Simulation summary

ωB97M-V//ωB97X-D3(BJ) run on the gas-phase dissociative electron attachment e⁻ + BMe(OtBu) → BMe + OtBu⁻ (remark: not checked against measurements) finished: thermochemical threshold at 0 K = 2.84 eV
B2GP-PLYP-D3(BJ)//ωB97X-D3(BJ) run on gas-phase dissociative ionization e⁻ + GaPhCl2 → GaPhCl + Cl⁺ + 2 e⁻ (remark: not checked against measurements) finished: thermochemical threshold at 0 K = 17.29 eV
PBE0-D3(BJ)//ωB97X-D3(BJ) run on the gas-phase dissociative ionization e⁻ + LaHCl2 → LaCl2⁺ + H + 2 e⁻ (remark: not checked against measurements) finished: thermochemical threshold at 0 K = 8.71 eV
ωB97M-V//ωB97X-D3(BJ) run on the gas-phase dissociative electron attachment e⁻ + ReO2H → Re(O)H⁻ + O (remark: not checked against measurements; a ground state's spin is unsure) finished: thermochemical threshold at 0 K = 5.27 eV
ωB97M-V//ωB97X-D3(BJ) run on the gas-phase dissociative electron attachment e⁻ + SnF3I → SnF2I⁻ + F (remark: not checked against measurements) finished: thermochemical threshold at 0 K = 0.49 eV
PBE0-D3(BJ)//ωB97X-D3(BJ) run on I-atom loss on electron ionization of gaseous MoOClI (products: MoOCl⁺ + I + 2 e⁻) (remark: not checked against measurements) finished: thermochemical threshold at 0 K = 11.43 eV
B2GP-PLYP-D3(BJ)//ωB97X-D3(BJ) run on gas-phase ion-pair formation e⁻ + GeH2Et → GeHEt⁺ + H⁻ + e⁻ (remark: not checked against measurements) finished: thermochemical threshold at 0 K = 9.95 eV
PBE0-D3(BJ)//ωB97X-D3(BJ) run on gas-phase ion-pair formation e⁻ + Rh(CO)(CNMe) → Rh(CO)⁺ + CNMe⁻ (as loosely held pieces) + e⁻, CNMe: methyl isocyanide (remark: not checked against measurements) finished: thermochemical threshold at 0 K = 9.98 eV
ωB97M-V//ωB97X-D3(BJ) run on gas-phase dissociative electron attachment e⁻ + Ta(NEtMe) → Ta + NEtMe⁻ (remark: not checked against measurements; an atom's spin-orbit lowering may be too small) finished: thermochemical threshold at 0 K = 2.80 eV
PBE0-D3(BJ)//ωB97X-D3(BJ) run on gas-phase dissociative ionization e⁻ + Mo(NtBu)2Br2 → Mo(NtBu)Br2⁺ + NtBu + 2 e⁻ (remark: not checked against measurements; the double hybrid and the other functionals disagree) finished: thermochemical threshold at 0 K = 12.01 eV
B2GP-PLYP-D3(BJ)//ωB97X-D3(BJ) run on the gas-phase ion-pair formation e⁻ + MoO2HCl → Mo(O)HCl⁺ (rearranged) + O⁻ + e⁻ (remark: not checked against measurements) finished: thermochemical threshold at 0 K = 13.94 eV
ωB97M-V//ωB97X-D3(BJ) run on gas-phase ion-pair formation e⁻ + CoCl2(NMe3) → CoCl2⁻ + NMe3⁺ + e⁻ (remark: not checked against measurements) finished: thermochemical threshold at 0 K = 6.49 eV
B2GP-PLYP-D3(BJ)//ωB97X-D3(BJ) run on dissociative electron attachment to gas-phase TiCl₂I yielding I⁻ and TiCl₂ (remark: not checked against measurements) finished: thermochemical threshold at 0 K = 0.16 eV
ωB97M-V//ωB97X-D3(BJ) run on the gas-phase dissociative ionization e⁻ + Hf(tBu)(OMe)3 → Hf(tBu)(OMe)2 + OCH3⁺ (rearranged) + 2 e⁻ (remark: not checked against measurements) finished: thermochemical threshold at 0 K = 12.56 eV
r2SCAN-D4//ωB97X-D3(BJ) run on e + Zr(SH) → Zr+ + SH- + e (ion-pair production, gas phase) (remark: not checked against measurements; a ground state's spin is unsure; an atom's spin-orbit lowering may be too small; the neutral has a lower form) finished: thermochemical threshold at 0 K = 8.03 eV
CCSD(T)//ωB97X-D3(BJ) run on gas-phase ion-pair formation e⁻ + GaMe(NCO) → Ga(NCO)⁻ + CH3⁺ + e⁻ (remark: not checked against measurements) finished: thermochemical threshold at 0 K = 10.35 eV
PBE0-D3(BJ)//ωB97X-D3(BJ) run on the gas-phase dissociative ionization e⁻ + Ni(C2Me2)(CO)2 → Ni(CO)2 + MeC≡CMe⁺ + 2 e⁻, C2Me2: 2-butyne (remark: not checked against measurements) finished: thermochemical threshold at 0 K = 10.72 eV
CCSD(T)//ωB97X-D3(BJ) run on process e⁻ + TaF(NH₂) → TaF⁻ + NH₂ (DEA, gas phase) (remark: not checked against measurements; a ground state's spin is unsure) finished: thermochemical threshold at 0 K = 3.85 eV
B2GP-PLYP-D3(BJ)//ωB97X-D3(BJ) run on reaction WCl₂(OH)(g) + e⁻ → WCl(OH)⁺(g) + Cl⁻(g) + e⁻ (remark: not checked against measurements) finished: thermochemical threshold at 0 K = 8.23 eV
r2SCAN-D4//ωB97X-D3(BJ) run on the gas-phase ion-pair formation e⁻ + MoH(CO)5 → Mo(CO)5⁺ + H⁻ + e⁻ (remark: not checked against measurements) finished: thermochemical threshold at 0 K = 9.31 eV
CCSD(T)//ωB97X-D3(BJ) run on O⁺ fragment ion production via e⁻ + ClNO₂ → ClNO + O⁺ + 2e⁻ in the gas phase (remark: not checked against measurements) finished: thermochemical threshold at 0 K = 16.39 eV
PBE0-D3(BJ)//ωB97X-D3(BJ) run on the gas-phase dissociative electron attachment e⁻ + Rh(MeCp)(CO)2 → Rh(CO)2 + MeCp⁻ (remark: not checked against measurements) finished: thermochemical threshold at 0 K = 2.10 eV
r2SCAN-D4//ωB97X-D3(BJ) run on gas-phase DEA reaction LaF₃ + e⁻ → LaF₂⁻ + F (remark: not checked against measurements) finished: thermochemical threshold at 0 K = 5.92 eV
PBE0-D3(BJ)//ωB97X-D3(BJ) run on gas-phase ion-pair formation e⁻ + SiF3(OSiMe3) → SiF2(OSiMe3)⁺ (rearranged) + F⁻ + e⁻ (remark: not checked against measurements) finished: thermochemical threshold at 0 K = 9.55 eV
CCSD(T)//ωB97X-D3(BJ) run on reaction HOCH₂CH₂OH(g) + e⁻ → HOCHCH₂OH⁺(g) + H⁻(g) + e⁻, parent molecule: ethylene glycol (remark: not checked against measurements) finished: thermochemical threshold at 0 K = 9.94 eV
r2SCAN-D4//ωB97X-D3(BJ) run on gas-phase dissociative ionization e⁻ + WCp2H → WCp2 + H⁺ + 2 e⁻ (remark: not checked against measurements) finished: thermochemical threshold at 0 K = 16.63 eV
r2SCAN-D4//ωB97X-D3(BJ) run on gas-phase dissociative attachment (e + NiBr(NH₂) → NH₂⁻ + NiBr) (remark: not checked against measurements) finished: thermochemical threshold at 0 K = 2.83 eV
B2GP-PLYP-D3(BJ)//ωB97X-D3(BJ) run on gas-phase dissociative ionization e⁻ + Hf(vinyl)Cl3 → Hf(vinyl)Cl2⁺ + Cl + 2 e⁻ (remark: not checked against measurements) finished: thermochemical threshold at 0 K = 12.20 eV
CCSD(T)//ωB97X-D3(BJ) run on dissociative electron attachment to gas-phase BF₃(OH₂) yielding F⁻ and BF₂(OH₂) (remark: not checked against measurements) finished: thermochemical threshold at 0 K = 4.08 eV
ωB97M-V//ωB97X-D3(BJ) run on the gas-phase dissociative electron attachment e⁻ + Ga(OAc)3 → Ga(OAc)2⁻ (rearranged) + OAc (remark: not checked against measurements) finished: thermochemical threshold at 0 K = 2.29 eV
B2GP-PLYP-D3(BJ)//ωB97X-D3(BJ) run on dissociative electron attachment to gas-phase GeCl₂(NH₂)₂ yielding Cl⁻ and GeCl(NH₂)₂ (remark: not checked against measurements) finished: thermochemical threshold at 0 K = 0.58 eV
ωB97M-V//ωB97X-D3(BJ) run on gas-phase dissociative ionization e⁻ + SnMe(OMe)2 → SnMe(OMe)⁺ + OCH3 + 2 e⁻ (remark: not checked against measurements) finished: thermochemical threshold at 0 K = 9.85 eV